When CFCO on Ru(0001) is calculated with rev-vdW-DF2, the minimum adsorbate–surface O–Ru distance is 2.19 Å, the minimum adsorbate–surface C–Ru distance is 2.11 Å, the O–C bond length in the adsorbate is 1.28 Å, the carbon–carbon bond length in the adsorbate is 1.46 Å and the C–F bond length in the adsorbate is 1.36 Å.